Simulation summary

Task: estimate the PBEsol ΔSCF on r²SCAN geometries result for the Bi<sub>Si</sub>-Sb<sub>Si</sub> associate in Si (charge 0, atom: Sb with 6 Si at 2.52 to 3.20 Å and 1 Bi at 3.14 Å, part of the defect) (remark: such values missed their lab check, which had only other elements; one k-point can split like atoms by about 0.3 eV).
Answer: Sb 3d binding energy minus that of antimony substituting for silicon in charge state +1 -0.92 eV